Simulation summary

Formula, Space group, System, Method, Result
tetragonal Zr₂N, P4₂/mnm, -, LDA, density of electronic states g(E) within roughly 0.4 eV on either side of the Fermi level 0.531 states/eV per atom
tetragonal TaVC₂, P4/mmm, -, PET-OMat-S (machine-learned potential), lowest zone-center optical phonon frequency (negative if imaginary) 200.0 cm-1
beta-Si3N4, P63/m, "neutral Li interstitial, 28-atom cell", LDA, maximum atomic displacement in the host lattice 0.067 angstrom
cubic yttrium hexaboride (YB₆), Pm3̄m, -, r2SCAN, density of electronic states g(E) within roughly 0.4 eV on either side of the Fermi level 0.117 states/eV per atom